First-principles data

| crystal | space group | system | functional | calculated Eg [eV] |
|---|---|---|---|---|
| GaAlB2N4 | Cm | (100) biaxial strain, ε = -3% | HSE06@PBE | 5.39 |
| Pd6AlBBi | P-6 | - | DFT-PBEsol | 0.00 |